| crystal | space group | system | method | result |
|---|---|---|---|---|
| trigonal Sn₃SSe₅ | P3m1, no. 156 | uniaxially strained by -4.5% along [0001], zero transverse strain | PBE+D3(BJ) | mean distance to the nearest neighbour 2.691 Å; shortest distance from Se to its first shell of neighbours 2.707 Å; longest distance from Se to its first shell of neighbours 2.714 Å |
| rhombohedral CoRh | R3̄m, no. 166 | +3.6% (112̄0) biaxial strain, out-of-plane dimension fixed | PBE | mean distance to the nearest neighbour 2.648 Å; shortest distance from Rh to its first shell of neighbours 2.648 Å; longest distance from Rh to its first shell of neighbours 2.720 Å |